{"formula": "Hf₀.₅Zr₀.₅O₂ in the monoclinic P21/c phase", "case": "unstressed, disorder represented by a single Hf₁₆Zr₁₆O₆₄ quasirandom cell", "xc": "PBEsol", "remark": "not checked against measurements", "mean optical permittivity": 5.13}